First-principles data

The (112̄0) surface plane of CaCdAsBr [P6̄m2] (film 7.2 angstroms in thickness) was studied in DFT (PBEsol), where its surface energy σ equals 0.14 J m⁻². Within DFT (PBEsol), In2PSb [R3m] is found to have a DOS within ~0.4 eV of EF of 0.072 states/eV per atom. The (110) surface of SrPdPtAs2 [P4/nmm] (8.9 Å film) was studied in DFT (PBEsol), where its work function Φ equals 3.98 eV. Within rev-vdW-DF2, the (100) surface plane of lithium gold oxide LiAuO [I4/mmm] (film 4.6 angstroms in thickness) is found to have a work function Φ of 5.59 eV. Substitutional Pb on the Ga site (PbGa) in A15 Mo₃Ga [Pm3̄n] (sublattice concentration 1/8) was studied in DFT (r2SCAN), where its DOS within ~0.4 eV of EF equals 0.451 states/eV per atom. Within r²SCAN+rVV10, SnPbGe2Se4 [Pm] is found to have an ω_max(Γ) of the simulation cell of 214.6 1/cm. Substitutional N on the C site (NC) (site 2 of 5) in SiC [P3m1] (sublattice concentration 1/20) was studied in DFT (LDA) (remark: doubtful: it includes the strain energy of another functional's geometry), where its substitutional energy equals -1.37 eV. Zn substituting for Ga in chalcopyrite CuGaSe2 [I-42d] (1 in 8) was studied in PBE+D3(BJ), where its theoretical largest energy gap near the Fermi level equals 0.394 eV and its theoretical highest occupied to lowest unoccupied eigenvalue gap equals 0.000 eV. Measurements on undoped CuGaSe2 (chalcopyrite, I-42d) find a band gap of 1.65 eV (298 K).